Within DFT (r2SCAN), TiSnSi2O8 (space group P3) (ordered, space group P3, 50% unlike pairs) (remark: doubtful: it includes the strain energy of another functional's geometry) is found to have an E_rel (reference: P3 ordering, 25% unlike pairs) of -8.416 meV per atom.